DFT results

the reaction Rh(EtCp)(cod)* → Rh(cod)* + (EtCp)* on Rh(211), cod: 1,5-cyclooctadiene by harmonic transition-state theory on optB88-vdW//rev-vdW-DF2 (remark: the same calculation in rev-vdW-DF2 missed its lab check on barriers; an adsorbate's ring lies on the surface, and has nearly left its metal; the barrier may be far too high, as the path may not begin at the reactant's lowest pose) => log10 kf(200 °C) in s⁻¹ 8.6, log10 kf(300 °C) in s⁻¹ 9.4, log10 kf(400 °C) in s⁻¹ 10.0
surface reaction CCHCHCHCC* + O* ⟶ CCCHCHCC* + OH* on the Ir(100) slab by harmonic transition-state theory on r²SCAN+rVV10//rev-vdW-DF2 (remark: the same calculation in rev-vdW-DF2 missed its lab check on barriers) => log10 of the site-normalized forward rate constant in s⁻¹ at unit coverages, 200 °C -3.9, log10 of the site-normalized forward rate constant in s⁻¹ at unit coverages, 300 °C -0.8, log10 of the site-normalized forward rate constant in s⁻¹ at unit coverages, 400 °C 1.4, log₁₀(k_−1/s⁻¹), reverse step, per site with θ = 1 for each reacting adsorbate, T = 300 °C -5.1
the reaction Ni(Me-amd)2* → Ni(Me-amd)* + Me-amd* on Al/Ni-terminated NiAl(110) precovered with 11.0 H per nm², 1.64 nm² cell, Me-amd: N,N'-dimethylacetamidinate by harmonic transition-state theory on RPBE//rev-vdW-DF2 (remark: the barrier may be far too high, as the path may not begin at the reactant's lowest pose; may be too fast, as any rise to the separated fragments isn't counted) => log10 kf(200 °C) in s⁻¹ 2.0, log10 kf(300 °C) in s⁻¹ 4.1, log10 kf(400 °C) in s⁻¹ 5.6, log10 of the reactive sticking coefficient at 300 °C, neglecting site blocking by the layer -13.6
reaction ScCp2Cl* → Sc(cyclo[CCHCHCHCH])CpCl* + H* on Al/Sc-terminated Al3Sc(111) precovered with 10.3 H per nm², 2.03 nm² cell by harmonic transition-state theory on RPBE//rev-vdW-DF2 (remark: may be too fast, as any rise to the separated fragments isn't counted; the reactant is unbound in this method, so this means little) => log10 kf(200 °C) in s⁻¹ -2.7, log10 kf(300 °C) in s⁻¹ -0.1, log10 kf(400 °C) in s⁻¹ 1.8
reaction Ru(CH2CHCHCH2)(PhEt)* + O* → Ru(cyclo[C(CH2CH2)CHCHCHCHCH])(CH2CHCHCH2)* + OH* on Ru(10-15) precovered with 5.9 O per nm², 1.69 nm² cell, PhEt: ethylbenzene by harmonic transition-state theory on rev-vdW-DF2 (remark: this method missed its lab check on clean surfaces' barriers; the layer rearranges into a higher form than its reference, and a lower one may exist; the search may have missed a lower arrangement of the layer; may be too fast, as any rise to the separated fragments isn't counted; further bonds break past the saddle) => log10 of the site-normalized forward rate constant in s⁻¹ at unit coverages, 200 °C -1.7, log10 of the site-normalized forward rate constant in s⁻¹ at unit coverages, 300 °C 0.6, log10 of the site-normalized forward rate constant in s⁻¹ at unit coverages, 400 °C 2.2
Zr(C2H5)F3* → Zr(C2H4)F3* + H* on the Al-terminated D0₂₃ ZrAl3(110) surface by harmonic transition-state theory on RPBE//rev-vdW-DF2 (remark: the barrier may be too low, as DFT didn't follow the whole path) => log10 kf(200 °C) in s⁻¹ 9.1, log10 kf(300 °C) in s⁻¹ 9.7, log10 kf(400 °C) in s⁻¹ 10.2, log₁₀(k_−1/s⁻¹), reverse step, per site with θ = 1 for each reacting adsorbate, T = 300 °C 10.3
the reaction SiFN(CH3)2* → N(CH3)2* + SiF* on Si-terminated Mo5Si3(110) by harmonic transition-state theory on optB88-vdW//rev-vdW-DF2 (remark: the same calculation in rev-vdW-DF2 missed its lab check on barriers) => log10 kf(200 °C) in s⁻¹ 1.0, log10 kf(300 °C) in s⁻¹ 2.9, log10 kf(400 °C) in s⁻¹ 4.2, log₁₀(k_−1/s⁻¹), reverse step, per site with θ = 1 for each reacting adsorbate, T = 300 °C 2.2
reaction TiCpCl3* → TiCpCl2* + Cl* on Al-terminated γ-TiAl(110) precovered with 6.6 H per nm², 1.37 nm² cell by harmonic transition-state theory on optB88-vdW//rev-vdW-DF2 (remark: the same calculation in rev-vdW-DF2 missed its lab check on clean surfaces' barriers; the layer rearranges into a lower form than its reference; counts from the reactant's rearranged layer; the top may be too high, as its layer is in a higher form than the reactant's; may be too fast, as any rise to the separated fragments isn't counted) => log10 kf(200 °C) in s⁻¹ 11.3, log10 kf(300 °C) in s⁻¹ 11.5, log10 kf(400 °C) in s⁻¹ 11.6
cleavage of CF3C(O)CHC(CF)O* into CF2C(O)CHC(CF)O* and F* on Al/Cu-terminated η2-CuAl(001) (setting with b shortest and a longest) by harmonic transition-state theory on RPBE//rev-vdW-DF2 => log10 kf(200 °C) in s⁻¹ 8.4, log10 kf(300 °C) in s⁻¹ 9.1, log10 kf(400 °C) in s⁻¹ 9.7, log₁₀(k_−1/s⁻¹), reverse step, per site with θ = 1 for each reacting adsorbate, T = 300 °C -0.3
Ni(CH2CHCH2)2(ads) → Ni(CH2CHCH2)(CH2CHCH)(ads) + H(ads) on NiSi2(111) (Si termination, Ni precoverage 15.6 nm⁻²), 1.15 nm² cell by harmonic transition-state theory on r²SCAN+rVV10//rev-vdW-DF2 (remark: the same calculation in rev-vdW-DF2 missed its lab check on clean surfaces' barriers; an adsorbed state may be short-lived; the barrier may be too low, as DFT didn't follow the whole path; may be too fast, as any rise to the separated fragments isn't counted) => log10 kf(200 °C) in s⁻¹ 8.8, log10 kf(300 °C) in s⁻¹ 9.5, log10 kf(400 °C) in s⁻¹ 10.0
reaction Si2H6* + F* → SiH3SiH2* + HF* on Si-terminated PtSi(011) (axes b < a < c) precovered with 5.1 F per nm², 1.58 nm² cell by harmonic transition-state theory on r²SCAN+rVV10//rev-vdW-DF2 (remark: the same calculation in rev-vdW-DF2 missed its lab check on clean surfaces' barriers; it may split as it lands; the surface itself rearranges; only an estimate, as no saddle converged) => log10 of the site-normalized forward rate constant in s⁻¹ at unit coverages, 200 °C -7.0, log10 of the site-normalized forward rate constant in s⁻¹ at unit coverages, 300 °C -3.8, log10 of the site-normalized forward rate constant in s⁻¹ at unit coverages, 400 °C -1.5
reaction CH3* → CH2* + H* on Ni-terminated δ-Ni2Si(100) (axes b < a < c) precovered with 7.6 CH3 per nm², 1.05 nm² cell by harmonic transition-state theory on optB88-vdW//rev-vdW-DF2 (remark: the same calculation in rev-vdW-DF2 missed its lab check on clean surfaces' barriers; the layer rearranges into a higher form than its reference, and a lower one may exist; the search may have missed a lower arrangement of the layer) => log10 kf(200 °C) in s⁻¹ 7.1, log10 kf(300 °C) in s⁻¹ 8.2, log10 kf(400 °C) in s⁻¹ 8.9, log₁₀(k_−1/s⁻¹), reverse step, per site with θ = 1 for each reacting adsorbate, T = 300 °C 10.6
CH2N* → CH2* + N* on Al/Cu-terminated θ-CuAl2(101) by harmonic transition-state theory on optB88-vdW//rev-vdW-DF2 (remark: the same calculation in rev-vdW-DF2 missed its lab check on barriers) => log10 kf(200 °C) in s⁻¹ 0.6, log10 kf(300 °C) in s⁻¹ 2.9, log10 kf(400 °C) in s⁻¹ 4.5
the reaction Ti(CH3)Cl* → Ti(CH3)* + Cl* on Si/Ti-terminated Ti5Si3(0001) by harmonic transition-state theory on rev-vdW-DF2 (remark: this method missed its lab check on barriers; the program warned about an electronic state) => log10 kf(200 °C) in s⁻¹ 8.1, log10 kf(300 °C) in s⁻¹ 8.9, log10 kf(400 °C) in s⁻¹ 9.4, log₁₀(k_−1/s⁻¹), reverse step, per site with θ = 1 for each reacting adsorbate, T = 300 °C 5.5
Ta(NH2)F5(ads) → Ta(NH2)F4(ads) + F(ads) on ε-TaN(10-11) (N termination) by harmonic transition-state theory on rev-vdW-DF2 (remark: this method missed its lab check on barriers; a bond is so stretched that an adsorbate may be little more than its pieces) => log10 kf(200 °C) in s⁻¹ 12.1, log10 kf(300 °C) in s⁻¹ 12.3, log10 kf(400 °C) in s⁻¹ 12.4
reaction dmap* + HI* → Hdmap* + I* on Cu(111), Hdmap: 1-dimethylamino-2-propanol, dmap: 1-dimethylamino-2-propoxide by harmonic transition-state theory on RPBE//rev-vdW-DF2 (remark: a lower path, on which other bonds change too, may exist) => log10 of the site-normalized forward rate constant in s⁻¹ at unit coverages, 200 °C 7.0, log10 of the site-normalized forward rate constant in s⁻¹ at unit coverages, 300 °C 7.9, log10 of the site-normalized forward rate constant in s⁻¹ at unit coverages, 400 °C 8.5, log₁₀(k_−1/s⁻¹), reverse step, per site with θ = 1 for each reacting adsorbate, T = 300 °C -4.7